DFT results

We ran DFT-PBEsol on ZrTiNbAu (space group P4mm, #99) and found that its ΔEf is -0.29 eV/atom.
We ran DFT-PBEsol on Ni2PdInSn2 (space group Imma, #74) and found that its ΔEf is -0.35 eV/atom.
When In2Te3 (F-43m) is measured, the formation enthalpy is -47.4 kcal/mol (298 K, combustion calorimetry). We ran vdW-DF on In2Te3 (space group P2_1/m, #11) and found that its ΔEf is -0.33 eV/atom.
We ran DFT-HSE06 on Mg3Co2Cu (space group Cmmm, #65) and found that its ΔEf is 0.29 eV/atom.
When Cu2Al2S2TeSe (space group P1) is calculated with vdW-DF-cx (remark: doubtful: it includes the strain energy of another functional's geometry), the ΔEf is -0.63 eV/atom.
When CuAgCl2 (space group P-4m2, #115) is calculated with RPA@r2SCAN (remark: doubtful: it includes the strain energy of another functional's geometry), the ΔEf is -0.57 eV/atom.
When CaCu2SiAs (space group I4mm) is calculated with DFT-r2SCAN, the ΔEf is -0.54 eV/atom.
We ran MACE-MPA-0 (machine-learned potential) on Y3NiLi2Al3 (space group P-62m, #189) and found that its ΔEf is -0.35 eV/atom.
We ran DFT-PBEsol on Ti3InC2 MAX phase and found that its ΔEf is -0.85 eV/atom.
When RuGe2Al6 (space group P-62m, #189) is calculated with rev-vdW-DF2 (remark: doubtful: it includes the strain energy of another functional's geometry), the ΔEf is -0.18 eV/atom.
When NbPtSi (space group P4/nmm, #129) is calculated with DFT (LDA), the ΔEf is -0.68 eV/atom.
We ran r2SCAN+rVV10 on Sc3InBi2O4 (space group Amm2) and found that its ΔEf is -2.39 eV/atom.
When Hf2OSe (space group R3m, #160) is calculated with DFT-PBEsol, the ΔEf is -1.61 eV/atom.
When HgZn3Se2Te2 (space group R3m) is calculated with WC (remark: doubtful: it includes the strain energy of another functional's geometry), the ΔEf is -0.37 eV/atom.
When Ti3MoRu4 (space group Pmmm, #47) is calculated with DFT-HSE06, the ΔEf is -0.66 eV/atom.
When LaCo2In2B (space group P4/mmm, #123) is calculated with DFT-PBEsol, the ΔEf is -0.24 eV/atom.
We ran DFT-r2SCAN on ScAu2Sb (space group P4/mmm, #123) and found that its ΔEf is -0.54 eV/atom.
We ran r2SCAN+rVV10 on NbNi2 (space group Fd-3m, #227) and found that its ΔEf is -0.17 eV/atom.
We ran DFT (LDA) on K3LiO2 (space group Pn-3m) and found that its ΔEf is -1.38 eV/atom.
When Al3GaTiO8 (space group Cm) is calculated with DFT-PBEsol, the ΔEf is -2.85 eV/atom.
When CuHf2Sb3 (space group P-4m2, #115) is calculated with DFT-PBEsol, the ΔEf is -0.40 eV/atom.
We ran BEEF-vdW on AlGa3N3As (space group Cm) and found that its ΔEf is -0.29 eV/atom.
We ran vdW-DF-cx on ScAgCuCd (space group F-43m, #216) (remark: doubtful: it includes the strain energy of another functional's geometry) and found that its ΔEf is -0.23 eV/atom.
When PCl3 (space group P-1, #2) is calculated with r2SCAN+D3(BJ), the ΔEf is -0.86 eV/atom.
When Ca4Mg4Sn3Ge (space group I4mm, #107) is calculated with DFT-r2SCAN, the ΔEf is -0.62 eV/atom.
We ran DFT-r2SCAN on CdCu2ZnO4 (space group P-42m) and found that its ΔEf is -0.97 eV/atom.
We ran DFT-PBEsol on Cd2Mg2S3Se (space group Amm2, #38) and found that its ΔEf is -0.99 eV/atom.
We ran DFT-r2SCAN on In8Bi3P5 (space group I-4m2, #119) and found that its ΔEf is -0.18 eV/atom.
When KPt2As2 (space group I4/mmm, #139) is calculated with r2SCAN+rVV10, the ΔEf is -0.44 eV/atom.
We ran r2SCAN+D3(BJ) on Ga4SeS3 (space group Cm) and found that its ΔEf is -0.79 eV/atom.
When TaNiB (space group Cmcm, #63) is calculated with DFT-PBEsol, the ΔEf is -0.66 eV/atom.
When ScO2 (space group C2/m, #12) is calculated with optB86b-vdW (remark: doubtful: it includes the strain energy of another functional's geometry), the ΔEf is -3.15 eV/atom.